Simulation summary

| crystal | symmetry | case | measured | theory | result |
|---|---|---|---|---|---|
| BaCu2As2 | I4/mmm | Al on the Cu site, 1/10 substitution | - | PBEsol | lattice parameter a 4.129 angstrom; unit-cell edge length c 11.87 angstrom; mean dopant–neighbour distance over the 4 closest atoms 2.494 angstrom; relative change in mean atomic volume 2.013 % |
| Se | Pm-3m | - | Se (grey selenium): band gap 1.8 eV (300 K) | PBE | computed E_gap 0.0 eV |